Computed values

1. BaMg2O3(105) surface in Immm, orthorhombic: DFT-r2SCAN surface formation energy 1.12 J/m²
2. Mg2Rh3Si(132) surface in Cmmm, orthorhombic: DFT-r2SCAN surface formation energy 1.83 J/m²
3. YMn2GeC(112) surface in Cmcm, orthorhombic: DFT-r2SCAN surface formation energy 1.36 J/m²
4. Ti2Si2O7(111) surface in C2/m, monoclinic: DFT-r2SCAN surface formation energy 1.14 J/m²